1. orthorhombic CrMoPt2Ni12 [Cmmm, #65]: MACE-MPA-0 (machine-learned potential) V/N 12.0 Å3/atom